- NH₂NH* dissociation to NHNH* + H* at the (110) surface of molybdenum: r2SCAN+rVV10//rev-vdW-DF2 (remark: not checked against measurements) reaction energy for separately adsorbed reactants and products -0.88 eV
- bare Ru(0001) surface, reaction Ru(tmm)(CO)3 → Ru(tmm)(CO)2* + CO* (Ru(tmm)(CO)3 = tricarbonyl(trimethylenemethane)ruthenium) at a full inhibitor layer of acetylacetone (enol) (bound by Hacac → C5H7O2* + ½ H2; 2.5 per nm²), less one molecule per cell,, 1.57 nm² periodic slab model: r2SCAN+rVV10 (remark: not checked against measurements) energy change of reaction from isolated reactants to adsorbed products -2.95 eV
- CH₃C(O)₂CHC(CH₃)O + O → CH₃C(O)₂CHC(CH₂)O + OH reaction with all species adsorbed on Rh(211): r2SCAN+rVV10//rev-vdW-DF2 (remark: not checked against measurements; the slab's lower magnetic state isn't used) reaction energy for separately adsorbed reactants and products -0.71 eV